HSE12 gives the (11-20) surface of CsLiTlBi (space group R3m) (4.9 Å film) (remark: doubtful: it includes the strain energy of another functional's geometry) a surface energy of 0.25 J/m2. r²SCAN predicts that a neutral Sb antisite on the Al site (site 4 of 5) in InAl5P5Sb (space group Cm) (supercell size: 36 atoms) has a mean outward shift of the defect site's first shell of neighbours of 0.221 Å and a largest shift of a host atom of 0.371 Å. r2SCAN+rVV10 predicts that a free-standing 2D crystal of CaSb2O4 (space group C2/m) (2L) has an electron effective mass of 0.70 m_e. GGA-PBEsol predicts that PtNi2 (space group C2/m) has a lattice constant a of 8.089 Å, a lattice constant b of 3.661 Å and a lattice constant c of 5.142 Å. r²SCAN predicts that Hf4Ni3Cu (space group Pm) has a lattice constant a of 5.316 Å, a lattice constant b of 4.085 Å, a lattice constant c of 6.475 Å, a density of 12.20 g/cm³, a mean distance to the nearest neighbour of 2.625 Å and a mean distance from Cu to its 9 nearest neighbours of 2.683 Å. r2SCAN+D3(BJ)-ATM+SOC predicts that a neutral In antisite on the Ga site (site 3 of 3) in Ba2In3Ga4Sn (space group P-4m2) (supercell size: 30 atoms) has a density of states within about 0.4 eV of the Fermi level of 0.311 states/eV per atom. optPBE-vdW predicts that Zn replacing Al (site 2 of 2) in Al2B4N5As (space group R3) (1/8 substitution) has a net spin moment of the cell of 0.999 μB and a largest spin moment on one atom of 0.173 μB. GGA-PBEsol predicts that Rh8Ni (space group I4/mmm) has a volume of 13.2 Å³/atom.